Computed values

According to r2SCAN, Al on Cd's site at the I2 stacking fault on (0001) in CdS (space group P6₃mc, #186) (charge +1) (remark: not checked against measurements) has a dopant segregation energy at the site closest to the fault plane, taken from the side of the polar fault with the lower dopant energy, negative values meaning segregation is favored of 0.039 eV and a dopant segregation energy at the most favorable site near the fault, taken from the side of the polar fault with the lower dopant energy, negative values meaning segregation is favored of 0.001 eV.